interfacial N-vacancy–F complex in the coherently strained Al0.25Ga0.75N/GaN(0001) heterostructure, 1.0 Å into the Al0.25Ga0.75N from interface 1, the Ga face, (0001), of GaN against Al0.25Ga0.75N by DFT-HSE06 (remark: one site in one model; not checked against measurements) → binding energy (positive if bound) relative to interstitial F 4.5 Å into the Al0.25Ga0.75N (Fermi level at the VBM of GaN) 6.80 eV, binding energy (positive if bound) relative to interstitial F 4.5 Å into the Al0.25Ga0.75N (Fermi level at mid-gap of GaN) 4.53 eV, binding energy (positive if bound) relative to interstitial F 4.5 Å into the Al0.25Ga0.75N (Fermi level at the CBM of GaN) 2.17 eV